When a neutral Zr vacancy in HfZrO4 [P-1] (Zr-rich) is calculated with r2SCAN, the formation energy E_f is 15.21 eV.